DFT results

compound, symmetry, case, experimental value, method, remark, result
cobalt monogermanide (CoGe), "P63/mmc, no. 194", -, -, MACE-MPA-0 (machine-learned potential), -, formation enthalpy 0.2 eV per atom
tin lead germanide SnPbGe2, "Cm, no. 8", -, -, r²SCAN, -, density of states within about 0.4 eV of the Fermi energy 0.096 states/eV per atom
zinc tin trioxide (ZnSnO3), "C2/m, no. 12", +3% uniaxial strain along [001], -, LDA, -, average volume per atom 12 Å³/atom
cubic strontium difluoride, "Fm-3m, no. 225", -, -, AM05, -, calculated direct band gap 7.078 eV
MoWRu4Co2, P-6m2, -2% biaxial strain in the (0001) plane, -, revPBE, -, calculated band gap E_g 0.0 eV
ordered W0.5Mo0.5S2, "P-6m2, no. 187", +2% uniaxial strain along [11-20], -, PBE+D3(BJ), without LO-TO splitting, highest phonon wavenumber at q = 0 (without LO–TO splitting) 464 cm^-1
AlBN2, "P-62m, no. 189", -, -, rev-vdW-DF2, -, cell parameter a 4.895 angstrom; unit-cell parameter c 6.431 angstrom; theoretical density 2.456 g/cc; mean NN distance 1.557 angstrom; d_min(Al–first shell) 1.745 angstrom; longest Al bond length in the first coordination shell 1.873 angstrom
tungsten zirconium sulfide WZrS4, -, two-dimensional crystal, -, PBE, -, workfunction 5.4 eV
B4N3As, "Pmm2, no. 25", -, -, MACE-MPA-0 (machine-learned potential), -, average volume per atom 8 Å³/atom
BiSbTe3, -, two-dimensional crystal, -, PBEsol, -, valence band maximum below the vacuum level 5.2 eV
intermetallic CuBi2, "I4/mmm, no. 139", -, -, PBE+D3(BJ), -, density of states within about 0.2 eV of the Fermi energy 0.530 states/eV per atom; average Fermi velocity 8.767 10⁵ m/s
yttrium indium aluminum nitride Y3In4AlN8, "C222, no. 21", "+4.5% uniaxial strain along [100], other dimensions held", -, HSE06@PBE, -, calculated direct band gap 1.577 eV
ordered Hf0.5Zr0.5SiO4, "I-4, no. 82", on the lattice of HfZrTi2O8, -, PBEsol, -, mean NN distance 1.785 angstrom; average of the 4 shortest interatomic distances from the Si site 1.697 angstrom
InCu3O2, R-3m, +1.2% biaxial strain in the (0001) plane, -, CHGNet 0.3.0 (machine-learned potential), -, average volume per atom 15 Å³/atom
intermetallic HfCo4Al8, "I4/mmm, no. 139", -, -, PBE, -, average volume per atom 14 Å³/atom
Zr3Si2O10, "C2/m, no. 12", -, -, PBEsol, -, theoretical density 4.662 g/cc; mean NN distance 1.819 angstrom; cell parameter a 15.06 angstrom; unit-cell edge length b 3.431 angstrom; unit-cell parameter c 7.701 angstrom; β (conventional cell) 118.7 deg
ordered WS1.5Te0.5, "Pmn21, no. 31", -, -, PBE+D3(BJ), -, B_0 59 GPa
Mn2Sb2O5, P-3m1, at 4.5 GPa, -, rev-vdW-DF2, -, cell parameter a 3.316 angstrom; unit-cell parameter c 12.21 angstrom; theoretical density 6.188 g/cc; mean NN distance 2.194 angstrom; d_min(Sb–first shell) 2.176 angstrom; longest Sb bond length in the first coordination shell 2.176 angstrom
V2ScN2I, "P-6m2, no. 187", -, -, PET-MAD-S 1.6 (machine-learned potential), -, shear modulus (VRH average) 70.33 GPa; VRH Young's modulus 180.6 GPa; single-crystal elastic constant C11 233.9 GPa; single-crystal elastic constant C12 85.87 GPa; single-crystal elastic constant C13 66.45 GPa; single-crystal elastic constant C33 365.7 GPa
ordered Cd0.5Zn0.5S, "Cm, no. 8", -, -, mBJ, -, calculated direct band gap 3.020 eV
Zn2STe, P3m1, -, ZnS0.5Te0.5 (alloy): band gap = 2.36 eV, HSE06@PBE, -, calculated band gap E_g 1.2 eV
AlNb3C2N2, "Cm, no. 8", -, -, PBEsol, -, average volume per atom 11 Å³/atom
α-tungsten silicide, -, -2% uniaxial strain along [001], -, r²SCAN, -, density of states within about 0.2 eV of the Fermi energy 0.067 states/eV per atom
Sn2CGe, "P3m1, no. 156", -, -, PBE, -, theoretical density 5.885 g/cc; mean NN distance 2.369 angstrom; cell parameter a 3.974 angstrom; unit-cell parameter c 13.29 angstrom